Simulation summary

Crystal & Case & Functional & Remark & Nuclear quadrupole coupling constant C_Q of ¹⁷O [MHz] \\
\hline
amorphous InGaZnO4 & O atom (bonded to 1 In, 1 Ga and 1 Zn; 2.71 Å from the defect) at an O vacancy holding one H (charge +1; as H on metal; the missing O was bonded to 1 Ga and 2 Zn; nearest metals Ga at 1.7 Å, Zn at 2.2 Å, Zn at 2.3 Å, Ga at 3.2 Å and Ga at 3.4 Å) & LAK on r2SCAN geometries & such values missed their lab check; a learned potential made the glass & 2.11 \\